Computed values

Ba3Cu2O4F2 (space group I4/mmm), at 300 K by r2SCAN => intragrain lattice thermal conductivity along a for a grain size of 100 nm 3.9 W/(m K), intragrain lattice thermal conductivity along b for a grain size of 100 nm 3.9 W/(m K), κ_L along c in a single 100 nm grain 1.1 W/(m K)
Nd4Cu2O7 (space group C2/m, #12), at 300 K by r2SCAN => intragrain lattice thermal conductivity along a for a grain size of 100 nm 1.5 W/(m K), intragrain lattice thermal conductivity along b for a grain size of 100 nm 3.3 W/(m K), κ_L along c in a single 100 nm grain 2.6 W/(m K)